Relaxed structures from a DFT study of the gas-phase protolysis Hf(OH)F3 + H2O → Hf(OH)2F2 + HF

They can include metastable forms and fragments. Learned potentials proposed many of the starting structures.

The reactants' complex (3 F, 3 H, 1 Hf and 2 O atoms, singlet), relaxed in ωB97X-D3(BJ):
9
pbc="F F F"
Hf -0.128 0.343 -0.337
F 1.093 -0.981 -1.068
F -1.989 -0.053 -0.598
F 0.305 1.132 1.385
O 0.165 1.821 -1.515
H 0.326 2.558 -2.098
O -0.215 -1.473 1.202
H 0.04 -1.178 2.087
H 0.403 -2.171 0.942
